1. Ag2Ni2AsP [P4mm]: DFT (r2SCAN) bulk resistivity × MFP, c direction 11.82 10⁻¹⁶ Ω m²
2. Cu2Ga2Al [P-3m1]: DFT (r2SCAN) bulk resistivity × MFP, c direction 8.627 10⁻¹⁶ Ω m²
3. Ti2PtPdIn2 [P-6m2]: DFT (r2SCAN) bulk resistivity × MFP, c direction 5.439 10⁻¹⁶ Ω m²
4. Ru2Ir [P63/mmc]: DFT (r2SCAN) bulk resistivity × MFP, c direction 4.906 10⁻¹⁶ Ω m²
5. Ta2AuAl [I4/mmm]: DFT (r2SCAN) bulk resistivity × MFP, c direction 19.43 10⁻¹⁶ Ω m²
6. ZrNi2Si2 [I4/mmm], +1.5% uniaxial strain along [001]: DFT (r2SCAN) bulk resistivity × MFP, c direction 7.250 10⁻¹⁶ Ω m²
7. Nb2C [P42/mnm]: DFT (r2SCAN) bulk resistivity × MFP, c direction 10.33 10⁻¹⁶ Ω m²
8. Nb3Pd [P4/mmm]: BEEF-vdW bulk resistivity × MFP, c direction 7.868 10⁻¹⁶ Ω m², E − E(Pm-3n) 40.23 meV atom⁻¹
9. LaNiGe [I41md], in the unit cell of LaIrGe: DFT-PBEsol bulk resistivity × MFP, c direction 36.74 10⁻¹⁶ Ω m²
10. ordered Mg0.5Zn0.5Hf [P4mm]: DFT (r2SCAN) (remark: doubtful: two programs disagree under PBEsol) bulk resistivity × MFP, c direction 15.41 10⁻¹⁶ Ω m²
11. SrIr2Ge2 [I4/mmm]: DFT (r2SCAN) bulk resistivity × MFP, c direction 16.04 10⁻¹⁶ Ω m²
12. SrGe3Si [I4mm]: DFT-PBEsol (remark: doubtful: two programs disagree under PBEsol) bulk resistivity × MFP, c direction 32.44 10⁻¹⁶ Ω m²